Simulation summary

r2SCAN run on In-Zn-O in the amorphous phase (In:Zn at. ratio 2:1), O vacancy holding one H (charge 0; as H on metal; the missing O was bonded to 2 In and 2 Zn; nearest metals Zn at 1.8 Å, Zn at 2.1 Å, In at 2.5 Å, In at 2.8 Å and In at 3.1 Å) (remark: not checked against measurements; a learned potential made the glass; it may ionize in a larger cell; this form is never the stable one in HSE06) finished: square root of the second central moment of the full EPR spectrum due to In, Ga and H hyperfine interactions = 407.6 mT, RMS field spread σB of the whole In, Ga and H EPR hyperfine pattern about its center of gravity (largest single-nucleus contribution excluded) = 16.6 mT, spin participation number divided by the number of atoms in the cell (N ≈ 170) = 0.046
r2SCAN run on amorphous Ga-Zn oxide (Ga:Zn = 1:5), O vacancy holding one H (charge 0; as H on metal; the missing O was bonded to 2 Ga and 1 Zn; nearest metals Ga at 1.9 Å, Ga at 2.1 Å, Zn at 2.5 Å, Zn at 2.8 Å and Zn at 2.8 Å) (remark: not checked against measurements; a learned potential made the glass; it may ionize in a larger cell; this form is never the stable one in HSE06) finished: square root of the second central moment of the full EPR spectrum due to In, Ga and H hyperfine interactions = 0.7 mT, RMS field spread σB of the whole In, Ga and H EPR hyperfine pattern about its center of gravity (largest single-nucleus contribution excluded) = 0.5 mT, spin participation number divided by the number of atoms in the cell (N ≈ 150) = 0.055
r2SCAN run on amorphous In-Ga oxide (In:Ga = 1:5), O vacancy holding one H (charge 0; as H on metal; the missing O was bonded to 4 Ga; nearest metals Ga at 1.9 Å, Ga at 2.1 Å, Ga at 2.5 Å, Ga at 2.5 Å and Ga at 2.6 Å) (remark: not checked against measurements; a learned potential made the glass; it may ionize in a larger cell; this form is never the stable one in HSE06) finished: square root of the second central moment of the full EPR spectrum due to In, Ga and H hyperfine interactions = 103.7 mT, RMS field spread σB of the whole In, Ga and H EPR hyperfine pattern about its center of gravity (largest single-nucleus contribution excluded) = 24.5 mT, spin participation number divided by the number of atoms in the cell (N ≈ 180) = 0.028